Computed values

hexagonal BaTiAs2 in P63/mmc, +2.4% (0001) biaxial strain by DFT-r2SCAN => density of states N(E) averaged over approximately E_F ± 0.2 eV 0.260 states/eV per atom, average in-plane stress (σ_xx + σ_yy)/2 (tensile > 0) 2.368 GPa
rhombohedral CaLa2Au in R-3m by BLYP => density of states N(E) averaged over approximately E_F ± 0.2 eV 1.321 states/eV per atom, average electron speed at the Fermi level 2.224 10⁵ m/s
tetragonal MgTaCo2 in P4/mmm by DFT (LDA) => density of states N(E) averaged over approximately E_F ± 0.2 eV 0.924 states/eV per atom, average electron speed at the Fermi level 2.555 10⁵ m/s, spin polarization near the Fermi level 1.50 %, largest single-site spin moment (m_max) 0.059 Bohr magnetons
PbSi4C2Ge3 in Imm2 by DFT-PBEsol => density of states N(E) averaged over approximately E_F ± 0.2 eV 0.142 states/eV per atom, G_Hill 45.77 GPa, Hill-averaged Young's modulus 117.2 GPa, VRH Poisson's ratio 0.281, longitudinal sound speed in the polycrystalline material 5.363 km/s, v_t (polycrystal) 2.962 km/s
cubic Nb2TiMo in Fm-3m by optB86b-vdW => density of states N(E) averaged over approximately E_F ± 0.2 eV 1.486 states/eV per atom, average electron speed at the Fermi level 4.397 10⁵ m/s
SnGe3C2 in P3m1 by WC => density of states N(E) averaged over approximately E_F ± 0.2 eV 0.128 states/eV per atom
trigonal La2YO3 in P-3m1 by WC => density of states N(E) averaged over approximately E_F ± 0.2 eV 0.455 states/eV per atom
trigonal Zr2S3Se in P3m1 by rev-vdW-DF2 => density of states N(E) averaged over approximately E_F ± 0.2 eV 0.267 states/eV per atom
tetragonal AgCu2AsTe4 in I-42m, +0.8% (001) biaxial strain by r2SCAN+D3(BJ) => density of states N(E) averaged over approximately E_F ± 0.2 eV 0.183 states/eV per atom, strain-induced change in total energy 0.555 meV/atom, average in-plane stress (σ_xx + σ_yy)/2 (tensile > 0) 0.434 GPa
rhombohedral Ni3Zn3Al in R-3m by DFT-PBEsol (remark: doubtful) => density of states N(E) averaged over approximately E_F ± 0.2 eV 0.349 states/eV per atom
Ta2W2MoN5 in P3m1, +0.8% uniaxial strain along [0001] by MS-PBEl => density of states N(E) averaged over approximately E_F ± 0.2 eV 0.420 states/eV per atom, strain-induced change in total energy 1.295 meV/atom, uniaxial stress σ (positive in tension) 4.265 GPa
TaRh in Pmma by DFT-PBEsol => density of states N(E) averaged over approximately E_F ± 0.2 eV 0.945 states/eV per atom, average electron speed at the Fermi level 4.177 10⁵ m/s
TiTa4Mo in C2/m, +0.75% uniaxial strain along [100] by DFT-HSE06 => density of states N(E) averaged over approximately E_F ± 0.2 eV 0.917 states/eV per atom, strain-induced change in total energy 0.594 meV/atom, uniaxial stress σ (positive in tension) 1.468 GPa
HfZnIn2 in P4/mmm by r2SCAN+rVV10 => density of states N(E) averaged over approximately E_F ± 0.2 eV 0.285 states/eV per atom
Ca2Au in Cmce, +1% uniaxial strain along [100], other dimensions held by DFT-PBEsol => density of states N(E) averaged over approximately E_F ± 0.2 eV 0.788 states/eV per atom, strain-induced change in total energy 0.367 meV/atom, uniaxial stress σ (positive in tension) 0.430 GPa
rhombohedral LaSr4 in R-3m by DFT-HSE06 => density of states N(E) averaged over approximately E_F ± 0.2 eV 1.073 states/eV per atom, G_Hill 9.30 GPa, Hill-averaged Young's modulus 22.98 GPa, c11 32.95 GPa, c12 7.91 GPa, c13 3.31 GPa